Computed values

Within transition-state theory on optB88-vdW//r2SCAN+rVV10, the reaction Ru(acac)3 → Ru(acac)2* + acac* (Ru(acac)3 = tris(acetylacetonato)ruthenium) on a-TiO2 with an OH site density of 4.1 sites/nm² (A = 1.46 nm², P = 10 Pa) (remark: r2SCAN+rVV10 missed its lab check on sticking probabilities; a lower, reacted state exists; one patch of a glass that a learned potential made; the product can fall back, so it assumes a further step that takes 1 s; with estimated vibrations) is found to have a log10(r_net / s⁻¹) per site at 150 °C, competing reactions neglected of -7.0, a log10(r_net / s⁻¹) per site at 250 °C, competing reactions neglected of -7.0, a log10(r_net / s⁻¹) per site at 350 °C, competing reactions neglected of -8.6 and a log10(r_net / s⁻¹) per site at 450 °C, competing reactions neglected of -9.8.
gaseous MoCp(OMe) (name: (cyclopentadienyl)(methoxo)molybdenum) was studied in ωB97M-V//ωB97X-D3(BJ), where its ground-state multiplicity equals 3.
SbCl3 on hydroxylated α-Al2O3(0001) with 15.3 bridging OH per nm² (non-dissociative adsorption, θ = 0.73 nm⁻²) was studied in rev-vdW-DF2//r2SCAN+rVV10 (remark: not checked against measurements), where its adsorption energy E_ads (negative = exothermic) equals -0.93 eV.
two-step thermal ALD of Ru on Ru(10-15) with a Ru(ethylbenzene)(1,3-CHD) half-cycle followed by the CH3OH half-cycle (doses: 10 Pa for 2 s then 100 Pa for 10 s, with 5 s purges, PhEt: ethylbenzene, chd: 1,3-cyclohexadiene) was studied in a mean-field microkinetic model on optB88-vdW//rev-vdW-DF2 (worse than guessing on published processes) (remark: this model missed its lab check; every site acts as a step edge in the model; the precursor already loosens a ligand as it lands; the model has no sink for the precursor's carbon, so any that stays limits growth; no growth of Ru, with solid C favoured; that may be false, as this functional puts deposition too far uphill; a gap in growth may be false, as a full layer can jam in the model), where its net Ru deposition per ALD cycle at 400 °C equals 0.00 atoms/nm².